Simulation summary

Within LDA, a nanosheet of NbWTe₄ (+1% uniaxial strain along the shortest lattice vector) is found to have a workfunction of 5.21 eV.
Within MS2, tetragonal ordered AlP₀.₅Sb₀.₅ [P4/mmm, No. 123] is found to have a density of electronic states g(E) within roughly 0.2 eV on either side of the Fermi level of 0.465 states/eV per atom and an avg. Fermi velocity v_F of 5.960 10⁵ m/s.
orthorhombic AlGa₂PAs₂ [Imm2, No. 44] was studied in MS2 (remark: doubtful: it includes the strain energy of another functional's geometry), where its formation energy equals -0.46 eV/atom.
trigonal NbMoS₄ [P-3m1, No. 164] (biaxially strained by -0.8% in the (0001) plane) was studied in r²SCAN+D3(BJ), where its strain along the (0001) plane normal equals 0.246 %.
In2AsP [P3m1] (+2% biaxial strain in the (0001) plane, other dimensions held) was studied in B3PW91, where its calculated electronic band gap equals 0.81 eV.
TiTa6 [R-3] (+2.25% biaxial strain in the (0001) plane, other dimensions held) was studied in PBEsol, where its mean nearest-neighbour distance equals 2.820 Å, its minimum distance from Ta to its nearest neighbors equals 2.820 Å and its distance from Ta to its farthest first-shell neighbor equals 2.903 Å.
tetragonal WMoO₅ [I4mm, No. 107] was studied in PBE, where its cell parameter a equals 5.255 Å, its c equals 9.058 Å, its mass per unit volume equals 4.777 g/cm^3 and its mean nearest-neighbour distance equals 1.876 Å.
orthorhombic LuMo₂Fe₁₀ [Immm, No. 71] was studied in PBE, where its largest atomic spin magnetic moment equals 2.460 μB.
Within Stillinger-Weber (force field), orthorhombic Cd₄Se₂STe [Pmm2, No. 25] (+1.5% uniaxial strain parallel to [100]) is found to have a V/N of 28.6 Å³/atom.
rhombohedral Li₂Sn₂C₃ [R3m, No. 160] (biaxially strained by -0.8% in the (0001) plane) was studied in PET-OMAD-S (machine-learned potential), where its total energy per atom referenced to zero strain equals 1.194 meV per atom and its half-trace of the in-plane stress tensor (compression negative) equals -1.766 GPa.
Within PBE+U, tetragonal LiLaMn₂F₈ [I422, No. 97] is found to have a formation energy of -3.44 eV/atom.
Within PBE, 4H-Ge [P63/mmc] (+2.4% biaxial strain in the (0001) plane, other dimensions held) is found to have a total energy per atom referenced to zero strain of 12.09 meV per atom and a half-trace of the in-plane stress tensor (compression negative) of 3.259 GPa.